Simulation summary

transition-state theory on optB88-vdW//r2SCAN+rVV10 run on methylated amorphous SiO2 with 2.8 Si-CH3/nm² and 1.4 OH/nm² (model of SiOCH), RuO4 adsorbed on a full inhibitor layer of 1,3-dimethylimidazol-2-ylidene (bound by IMe + H* → C5H9N2*; 0.7 per nm²), 1.45 nm² cell (remark: not checked against measurements; one patch of a glass that a learned potential made; the slab may have a lower form; with estimated vibrations) finished: activation energy for molecular desorption from the Arrhenius equation at 250 °C = 0.41 eV, log10 of the first-order rate constant for molecular desorption in s⁻¹ at 150 °C = 10.5, log10 of the first-order rate constant for molecular desorption in s⁻¹ at 250 °C = 11.4, log10 of the first-order rate constant for molecular desorption in s⁻¹ at 350 °C = 12.0
B3LYP-D4/C-PCM run on second transition state in the aqueous oxidation of the Si-Ge bond of Si(OSiH3)2(GeH3)-GeH3 (a cluster model of SiGe under its native oxide) by H2O2, 3 further explicit waters, etchant at 1 mol/L, multistep oxidation; at this point: Ge-O forms, Si-Ge breaks, O-O breaks and 2 H transfers finished: d(Si–Ge) for the bond to the leaving group = 2.549 Å, abs(ν_imag) = 333 1/cm
HSE06-D3(BJ)//r2SCAN+rVV10 run on amorphous Al2O3 with 7.2×10¹⁴ OH/cm², reaction O-H* + MoO2Cl2 → O-MoO2Cl* + HCl at a full inhibitor layer of phenol (bound by phenol + OH* → C6H5O* + H2O; 3.6 per nm²), 1.11 nm² cell (remark: not checked against measurements; an unconfirmed saddle; one patch of a glass that a learned potential made; the slab has a lower form) finished: transition-state energy relative to the separated reactants = 0.37 eV, surface reaction barrier starting from the adsorbed state = 1.07 eV
r2SCAN+rVV10//rev-vdW-DF2 run on the reaction cyclo[C(CHC)CHCHCHCHCH]* → cyclo[C(CC)CHCHCHCHCH]* + H* on Ru(10-15) (remark: the same calculation in rev-vdW-DF2 missed its lab check) finished: activation barrier relative to the adsorbed reactant = 0.74 eV
r2SCAN+rVV10 run on perovskite-structured SrSnO3, (110) film at 0% biaxial strain, space group Pnma (remark: not checked against measurements; functionals give different space groups) finished: fractional contribution of oxygen to the valence band edge = 0.95, O weight at the conduction band minimum (CBM) = 0.49, Sn weight at the conduction band minimum (CBM) = 0.46
r2SCAN meta-GGA run on m-zirconium oxide, N_i defect, charge -1, at a 3-fold site of O, C1 symmetry, atom: the defect's N, with 1 O and 3 Zr as neighbours (remark: the structure may be metastable in r2SCAN) finished: on-site IFC along the stiffest principal axis (rest of the lattice fixed) = 24.9 eV/Å², middle eigenvalue of the on-site force-constant matrix with all other atoms held fixed = 20.0 eV/Å², on-site force constant along the softest direction (all other atoms fixed) = 11.9 eV/Å²
ωB97X-D3(BJ) run on gaseous TaF5(PH3)⁻, doublet, anion of: pentafluoro(phosphine)tantalum finished: Hirshfeld atomic charge of Ta = 0.51 e, lowest net atomic charge on F from Hirshfeld population analysis = -0.36 e, highest net charge on an individual fluorine atom from Hirshfeld population analysis = -0.29 e, Hirshfeld (stockholder) charge on the phosphane ligand = 0.10 e, Hirshfeld spin on Ta = 0.65, lowest spin population on an individual fluorine atom from Hirshfeld analysis = 0.01
transition-state theory on optB88-vdW//r2SCAN+rVV10 run on bare Pt(111) slab, tetrakis(dimethylamido)hafnium adsorbed on a full inhibitor layer of trimethoxy(propyl)silane (bound by Si(nPr)(OMe)3 → SiC6H15O3* + ½ H2; 1.8 per nm²), 1.67 nm² cell (remark: not checked against measurements; with estimated vibrations) finished: log10 of the first-order rate constant for molecular desorption in s⁻¹ at 150 °C = 10.2, log10 of the first-order rate constant for molecular desorption in s⁻¹ at 250 °C = 12.7
r2SCAN+rVV10 run on unsupported (101) nanosheet comprising 12 cationic layers of orthorhombic Pca21-Hf0.5Zr0.5O2, polar axis c, Hf and Zr in alternate planes, bare (remark: not checked against measurements; it may have no barrier to the lower form; only metastable) finished: ECoN in cation layer 7 (numbered from the positive face of the polarization) = 6.5, ECoN in cation layer 8 (numbered from the positive face of the polarization) = 6.4, ECoN in cation layer 9 (numbered from the positive face of the polarization) = 6.4, ECoN in cation layer 10 (numbered from the positive face of the polarization) = 6.4, ECoN in cation layer 11 (numbered from the positive face of the polarization) = 6.1, ECoN in cation layer 12 (numbered from the positive face of the polarization) = 4.8
RPBE on rescaled r2SCAN geometries run on zirconium mononitride (Fm-3m, cubic), free-standing [110] nanowire (d = 0.61 nm), 8 atoms per repeat, as Zr4N4 finished: max. site magnetic moment = 0.37 μ_B, algebraically smallest magnetic moment on any atom (largest moment defined as positive) = -0.37 μ_B, net total of the atom-resolved magnetic moments (8-atom cell) = 0.00 μ_B
r2SCAN meta-GGA run on ZB Al0.67Sc0.33N containing 4.17% indium (cation basis), stress-free, one quasi-random Al30Sc16In2N48 cell (remark: not checked against measurements) finished: ΔE vs. wurtzite (B4) = 98.8 meV per formula unit
HSE06 on r2SCAN geometries run on a-InGaZnO4 at a low density of 5.24 g/cm³, O atom (bonded to 2 In and 1 Ga at 1.83 to 2.14 Å), defect-free, quenched sample 4 (remark: such values missed their lab check; a learned potential made the glass) finished: oxygen-17 quadrupolar coupling C_Q = 5.52 MHz
r2SCAN-D4//PBE0-D3(BJ) run on gas-phase reaction Te(iPr)2 → TeH(iPr) + propene (remark: not checked against measurements) finished: heat of reaction at 298 K (ΔH, negative if exothermic) = 91.4 kJ/mol
r2SCAN with a full core hole run on amorphous In-Ga-Zn oxide (In:Ga:Zn = 3:1:1), O atom (neighbours Ga at 1.88 Å (which has 4 O), Zn at 2.17 Å (4 O), In at 2.20 Å (6 O), In at 2.23 Å (5 O); 2.69 Å from the defect) at an O vacancy (charge +2; the missing O was bonded to 3 In and 1 Ga; nearest metals Ga at 2.1 Å, In at 2.5 Å, In at 2.5 Å, In at 2.7 Å and In at 3.3 Å), 1 eV broadening, energy scale calibrated to ZnO's measured peak (remark: such values missed their lab check; a learned potential made the glass) finished: oxygen K-edge XAS onset (0.25 Mb cross-section threshold) = 531.64 eV, E_centroid (O K-edge XAS, 528–548 eV) = 538.37 eV, O K-edge NEXAFS peak position (1st of 3) = 534.5 eV, O K-edge NEXAFS peak energy (2nd peak out of 3) = 538.9 eV, photon energy at the 3rd of 3 O K-edge absorption maxima = 544.0 eV
ωB97M-V/SMD//B3LYP-D4 run on aqueous Si-Ge scission with NH2O⁻ as the etching species (SiH2(GeH3)-GeH3 cluster for SiGe), 3 further explicit waters, etchant at 1 mol/L, associative path (remark: this method missed its lab check; no saddle was found, so a constrained structure stands in for it) finished: Gibbs free energy of the first transition state (Si-O bond formation) relative to the separated reactants at 25 °C = 29.4 kJ/mol
PBE0-D3(BJ) run on the gas-phase reaction Si2H6 → SiH2(SiH3) + H finished: r(Si-H), leaving ligand, reactant geometry = 1.487 Å, total Mayer-Wiberg bond order to the leaving ligand = 0.97, relaxed force constant of the breaking bond = 280 N/m, electronic dissociation energy with fragments kept at their geometries in the reactant = 373 kJ/mol